Calculated properties

Calculations on SiHCl3 adsorbed on Si(100)-2×1:H, with a single H on every dimer atom (in-plane cell area 1.18 nm²) with transition-state theory on HSE06-D3(BJ)//r²SCAN+rVV10 (remark: not checked against measurements) yield a 150 °C rate constant for desorption as the intact molecule, as log10(k/s⁻¹) of 11.8, a 250 °C rate constant for desorption as the intact molecule, as log10(k/s⁻¹) of 12.6 and a 350 °C rate constant for desorption as the intact molecule, as log10(k/s⁻¹) of 13.1. Calculations on the product complex of the gas-phase ligand exchange AlCl3 + Al(N(CH3)2)3 → Al(N(CH3)2)Cl2 + Al(N(CH3)2)2Cl (singlet state) with ωB97X-D3(BJ) yield an entropy with respect to the infinitely separated reactants (298 K, 1 bar) of -204.7 J/(mol K), a length of the extra aluminum-nitrogen bond connecting the two reaction partners of 1.92 angstrom, a MBO(Al–N) for the additional bond between reactants 1 and 2 of 0.72 and a sum of Hirshfeld atomic charges Σq over the fragment from reactant 1 of -0.24 e.